r²SCAN+D3(BJ) gives ordered ZnS0.5Se0.5 (R3m) (remark: doubtful: it includes the strain energy of another functional's geometry) an energy relative to the Cm structure of -1.48 meV/atom.
LDA+U predicts that ordered Mg0.5Zn0.5O (P3m1) (remark: doubtful: it includes the strain energy of another functional's geometry) has an energy relative to the Cm structure of -1.47 meV/atom.
rMS-RPBEl predicts that BiSnAu2 (R-3m) (remark: doubtful: it includes the strain energy of another functional's geometry) has an energy relative to the Cm structure of 60.72 meV/atom.
PET-OMAD-S (machine-learned potential) gives aluminum antimonide (P63/mmc) an energy relative to the Cm structure of -134.2 meV/atom.